DFT-r2SCAN run on ThCo2Sn2 (P4/nmm), (001) surface, ending in half a plane of Sn over Co finished: tensile surface stress τ averaged over in-plane directions = -4.7 N/m
r²SCAN+rVV10 run on CoBi3 (P21/c), (001) surface, ending in Bi over Bi and CoBi finished: tensile surface stress τ averaged over in-plane directions = 0.5 N/m
DFT-r2SCAN run on orthorhombic Ag2SO4 (Fddd), (010) surface, ending in 2 O over Ag finished: tensile surface stress τ averaged over in-plane directions = 1.4 N/m
DFT-r2SCAN run on Ru2Si (C2/m), (20-1) surface, ending in RuSi over Ru finished: tensile surface stress τ averaged over in-plane directions = 4.2 N/m
DFT-r2SCAN run on Ti5CuSb3 (P63/mcm), (10-11) surface, ending in half a plane of Ti2Cu over Sb finished: tensile surface stress τ averaged over in-plane directions = 1.6 N/m
DFT-r2SCAN run on Al (aluminum), (110) facet, Al-terminated, with Al beneath finished: tensile surface stress τ averaged over in-plane directions = 0.7 N/m
DFT-r2SCAN run on ordered Ag₂Te₀.₅Se₂.₅(001) surface (I4/m), Ag₄TeSe₅-terminated, with Ag₄TeSe₅ beneath finished: tensile surface stress τ averaged over in-plane directions = 0.8 N/m
DFT-r2SCAN run on BaPtZnSn2 (P4/nmm), (100) surface, ending in BaPtZnSn2 over BaPtZnSn2 finished: tensile surface stress τ averaged over in-plane directions = 1.3 N/m
DFT-r2SCAN run on Sc₃Pt₂Au(001) surface (P4/mmm), terminated by half a plane of Au, with Sc beneath finished: tensile surface stress τ averaged over in-plane directions = 1.2 N/m
DFT-r2SCAN run on Cr₃C(100) surface (Pnma), Cr-terminated, with C beneath finished: tensile surface stress τ averaged over in-plane directions = 2.4 N/m
DFT-r2SCAN run on BaPd₂S₄(010) surface (P2₁/m), terminated by half a plane of PdS₂, with BaPdS₂ beneath finished: tensile surface stress τ averaged over in-plane directions = 0.4 N/m
DFT-r2SCAN run on Zr₂Ni₇(001) surface (C2/m), terminated by 2 Ni, with Zr beneath finished: tensile surface stress τ averaged over in-plane directions = 2.1 N/m
DFT-r2SCAN run on TlAgO₂(10-11) surface (R-3m), terminated by half a plane of Tl, with O beneath finished: tensile surface stress τ averaged over in-plane directions = -0.4 N/m
DFT-r2SCAN run on V₃B₄(001) surface (Immm), V-terminated, with B beneath finished: tensile surface stress τ averaged over in-plane directions = 2.2 N/m
DFT-r2SCAN run on La₄Ge₃(100) surface (I-43d), terminated by half a plane of Ge, with 2 La beneath finished: tensile surface stress τ averaged over in-plane directions = 0.6 N/m
DFT-r2SCAN run on Tm₃Ir(001) surface (Pnma), Ir-terminated, with Tm beneath finished: tensile surface stress τ averaged over in-plane directions = -0.7 N/m
DFT-r2SCAN run on Y₅Ta₂O₁₂(11-2) surface (C2/m), O-terminated, with TaO₄, O and 2 Y beneath finished: tensile surface stress τ averaged over in-plane directions = 1.6 N/m
DFT-r2SCAN run on Zr₂WSi₂(100) surface (P4/mbm), terminated by half a plane of W, with Si beneath finished: tensile surface stress τ averaged over in-plane directions = 1.2 N/m
DFT-r2SCAN run on Ni5O4(AsO4)2 (C2/m), (010) surface, ending in Ni2O4 over NiO4As2 finished: tensile surface stress τ averaged over in-plane directions = 2.0 N/m
DFT-r2SCAN run on eta-Fe₅Si₃(10-11) surface, Fe-terminated, with FeSi beneath finished: tensile surface stress τ averaged over in-plane directions = 1.1 N/m
DFT-r2SCAN run on SrZn₅(001) surface (Pnma), Zn-terminated, with Zn and SrZn₂ beneath finished: tensile surface stress τ averaged over in-plane directions = 0.9 N/m
DFT-r2SCAN run on CoGaAl₂(001) surface (Cmcm), Al-terminated, with CoGa beneath finished: tensile surface stress τ averaged over in-plane directions = 2.5 N/m
DFT-r2SCAN run on antiperovskite Y₃InC(110) surface, terminated by half a plane of Y, with YInC beneath finished: tensile surface stress τ averaged over in-plane directions = 0.8 N/m
DFT-r2SCAN run on Nb₄CoSi(101) surface (P4/mcc), terminated by 2 Nb, with CoSi beneath finished: tensile surface stress τ averaged over in-plane directions = 2.4 N/m